Compound, Space group, Case, Theory, Remark, Result
amorphous SiO2 surface carrying 4.1 × 10¹⁴ OH/cm², -, "band of the Si-O stretch of OH bonded to Si (mixed with the motion of the slab's own bonds; the lower in wavenumber of 2 such; 4 modes per cell) at the reacting site before the step O-H* + SiMe2(NMe2)2 → O-SiMe(NMe2)2* + CH4, cell covering 1.5 square nanometres", GGA-PBEsol, "not checked against measurements; one small patch, and a learned potential made the glass", surface-normal component of the infrared intensity per cell 230 km/mol
monoclinic hafnium oxide, "P2_1/c, monoclinic", "Mg-Y pair (MgHf–YHf), charge 0, spin 1/2, about C1 symmetry, nucleus: O with 1 O at 1.32 Å, 1 Hf at 2.26 Å and 1 Y at 2.39 Å, 1.32 Å from the atom with the most spin", PBEsol on HSE06 geometries, -, ¹⁷O A_iso -20.5 MHz; anisotropic ¹⁷O hyperfine coupling constant b (A∥ = a + 2b) -58.4 MHz; Voronoi atomic spin population ρ 0.335 electrons
all-amorphous Al2O3-on-InGaZnO4 stack, -, added Cl atom (bonded to 1 Al at 2.18 Å and 1 In at 2.58 Å with an angle of 108°; 2.1 Å into the amorphous Al2O3 from the interface) at an O vacancy with added Cl (charge +1; 2.1 Å into the amorphous Al2O3 from the interface) in a stack, HSE06 ΔSCF, atoms' shifts narrowly missed their lab check; one small model of the interface; includes a wider rearrangement of the stack, "core-level Cl 2p3/2 binding energy (on a scale that puts the mean O 1s line of the amorphous Al2O3 at 531 eV, calibrated to one measured line of each element) 199.90 eV"
fluorine-passivated Si(100)-2×1 surface with a single F on every dimer atom, -, "surface Si atom (bonded to 3 Si, and to N of the adsorbate; 2.7 Å below the adsorbate-free surface's top heavy atom; one of 2 alike) beside reacted NF3 (split into N (on Si) and 3 × F (on Si)), surface coverage 0.85 nm⁻²", HSE06 ΔSCF on r2SCAN+rVV10 geometries, other products may be lower, "Si 2p3/2 binding energy (referenced to the vacuum level of the adsorbate-free surface, calibrated to one measured line) 106.64 eV; Si 2p3/2 BE shift from the substrate signal 0.92 eV"
bare (111) face of Cu2O, -, "Si atom (in H8NSi3; bonded to 2 H and N, and to O of the surface) of reacted trisilylamine (split into H8NSi3 (on Cu and O) and H (on Cu)), surface coverage 0.81 nm⁻²", r2SCAN ΔSCF on r2SCAN+rVV10 geometries, "not checked against measurements; another termination may be more stable; the surface is metastable, as it has a lower form; other products may be lower", Si 2p3/2 binding energy shift relative to Si bonded to 3 H and N in gas-phase SiH3(NSi2H6) -0.43 eV; Si 2p3/2 initial-state shift with respect to Si bound to 3 H and N in the gas-phase SiH3(NSi2H6) molecule 1.09 eV; relaxation part of the Si 2p3/2 core-level binding-energy shift relative to Si with 3 H and N neighbors in isolated gas-phase SiH3(NSi2H6) -1.52 eV
surface reaction COOH* → CO2* + H* on aluminum-terminated D023-ZrAl3(110), -, -, r2SCAN+rVV10//rev-vdW-DF2, not checked against measurements, reaction energy with each species adsorbed separately -0.06 eV
GaF3(01-12) at its sixfold site, -, "reaction Ga(acac)2* + F* + Hacac(g) → Ga(acac)3* + HF(g) at a top Ga atom (originally bonded to 6 F), 2.01 nm² cell", ωB97M-V//r2SCAN+rVV10, not checked against measurements; a state may be metastable, reaction energy of the ligand uptake step 1.12 eV
CuCl2(001) surface, -, "reaction Cu* + Cl* + Hacnac(g) → Cu(acnac)* + HCl(g) (acnac = 4-iminopent-2-en-2-olate) at a top Cu atom (originally bonded to 4 Cl), simulation cell with a 1.67 nm² cross-section parallel to the surface", HSE06-D3(BJ)//r2SCAN+rVV10, not checked against measurements; a lower magnetic state may exist; its electronic state is in doubt, reaction energy of the ligand uptake step 1.06 eV
monoclinic zirconia, "P2_1/c, monoclinic", "Al-Ga pair (AlZr–GaZr), charge -1, spin 1/2, about C1 symmetry, nucleus: Zr with 7 O at 2.05 to 2.28 Å, 3.44 Å from the atom with the most spin", HSE, this charge is never the stable one, quadrupole interaction constant eQV_zz/h for zirconium-91 -26.0 MHz; EFG asymmetry (V_xx − V_yy)/V_zz 0.46; Voronoi atomic spin population ρ -0.001 electrons; integrated d spin density inside the atomic PAW sphere -0.001 electrons
amorphous oxide of Ga and Zn in the atomic ratio 5:1, -, "Ga atom (with a share of the trapped electrons; neighbours O at 1.90, 1.91, 1.94 and 2.24 Å; nearest metal Ga at 2.76 Å; 1.72 Å from the defect) at an O vacancy with one H 2.4 Å away (charge -1; as H on metal; the missing O was bonded to 3 Ga; the metals nearest to the vacant site are Ga at 1.5 Å, Ga at 1.7 Å, Ga at 2.1 Å, Ga at 3.1 Å and Zn at 3.4 Å)", r²SCAN, "such values missed their lab check; a learned potential made the glass; metals trap two of the electrons; the sign means little, as η is near 1", C_Q(⁷¹Ga) -18.2 MHz; electric-field-gradient (EFG) asymmetry η 0.97
CH3O adsorbed on the MeCp-precovered Ir(111) surface (1.9 MeCp/nm²), -, 1.61 nm² of surface per periodic cell, r2SCAN+rVV10//rev-vdW-DF2, the same calculation in rev-vdW-DF2 missed its lab check on clean surfaces; the clean surface's cell may differ in width, coverage-induced change in adsorption energy from the clean surface (positive if weaker) 0.03 eV
4H-silicon carbide, "P6_3mc, hexagonal", "complex of Mg at the Si position and vanadium at the Si position, 4H polytype, charge 0, Cs symmetry, local vibrational mode: the 2nd highest of 3, mostly of atoms other than the defect's Mg, in a phonon gap", PBEsol at r2SCAN's lattice, "its lab check passed, but had no case like this", "harmonic vibrational frequency (96-site supercell, single k-point) 696 1/cm"
Y–O bond cleavage in YF2(H2O)-OY(OH)2(H2O) (a cluster model of Y2O3) by HCl in aqueous solution, -, "microsolvated by 3 additional H2O, c(preassociated etchant) = 1 mol/L, entering ligand first adds to the metal center", r2SCAN-D4/SMD//B3LYP-D4, "this method missed its lab check; includes the metal's uptake of water; the metal may hold too few waters; forms with a further bridge, which can be much lower, were left out", "Gibbs free energy of the intermediate (bond intact, new non-water ligand on the metal) relative to the separated reactants at 25 °C -139.3 kJ/mol; free energy of the product complex with respect to the isolated reactants at 25 °C -105.2 kJ/mol"
oxygen interstitial near the heterointerface of an amorphous HfO2 film on amorphous In3GaZn2O8, -, "defect bonded to 3 Hf and 1 Zn at q = 0 and to 3 Hf and 1 Zn at q = -2, located in amorphous HfO2 0.8 Å from interface 2", HSE, one site in one model; a metastable level; this method missed its lab check, -1/-2 CTL referenced to the VBM of amorphous HfO2 1.55 eV; (-1/-2) charge transition level below the CBM of amorphous HfO2 4.00 eV
"(Ca, Si)-codoped w-GaN with Ca on 8.33% and Si on 8.33% of cation sites", -, "(0001) thin film, 0% epitaxial strain, one Ga40Ca4Si4N48 SQS supercell, lowest unconstrained path found for ferroelectric switching of 48 f.u.", GGA-PBEsol, not checked against measurements, ferroelectric switching barrier 93.5 meV per formula unit
carbon, "Fd-3m, cubic", "substitutional Ni (NiC), +1 charge state, S = 1/2, near-C2v symmetry", HSE, -, integrated spin density summed over all C sites 0.71 electrons; integrated spin density summed over all Ni sites 0.29 electrons